{"formula": "Mg2ZnO3", "sg": "Immm", "xc": "DD-RSH-CAM", "theoretical band gap [eV]": 6.6}
{"formula": "AgGeP", "sg": "R3m, #160", "xc": "r2SCAN+rVV10", "density of states within about 0.2 eV of the Fermi level [states/eV per atom]": 0.287, "mean Fermi velocity [10⁵ m/s]": 5.625}
{"formula": "LiHgSeI", "sg": "R3m", "xc": "DFT-HSE06", "formation energy [eV/atom]": -0.8}
{"formula": "thortveitite (Sc2Si2O7)", "sg": "C2/m", "case": "-2.4% biaxial strain in the (001) plane", "xc": "DFT-r2SCAN", "longest distance from O to its first shell of neighbours [Å]": 1.630, "strain normal to the (001) plane [%]": 2.396}